Simulation summary

At the DFT (r2SCAN) level, LiTaFe₂H₆ in Fm3̄m (spin-paired calculation) shows an enthalpy of formation of 0.07 eV per atom.
According to DFT (r2SCAN), filled skutterudite LaRh₄P₁₂ has an enthalpy of formation of -0.72 eV per atom.
At the DFT (r2SCAN) level, LaPTe in P2₁/m shows an enthalpy of formation of -1.46 eV per atom.
According to r²SCAN+rVV10, Sn₂SbSe₂I₃ in C2/m has an enthalpy of formation of -0.44 eV per atom.
According to r²SCAN+U, Mn2TiMoO6 in P1 has an enthalpy of formation of -2.40 eV per atom.
According to r²SCAN+D4, PNH₂F₂ in P2₁/c has an enthalpy of formation of -1.32 eV per atom.
At the HSEsol level, CuSiB6 in Pbca shows an enthalpy of formation of 0.00 eV per atom.
At the r²SCAN+rVV10 level, ordered PdSe₀.₅S₁.₅ in P1 shows an enthalpy of formation of -0.33 eV per atom.
According to r²SCAN+rVV10, CaTiGe₃O₉ in P6̄c2 has an enthalpy of formation of -2.36 eV per atom.
At the DFT (r2SCAN) level, Tl2BaSe2 in P-3m1 shows an enthalpy of formation of -1.22 eV per atom.
At the r²SCAN+rVV10 level, LiH5TeO6 in P1 (no spin) shows an enthalpy of formation of -1.23 eV per atom.
At the r²SCAN+rVV10 level, Ag₂PdF₆ in P3̄1m shows an enthalpy of formation of -1.44 eV per atom.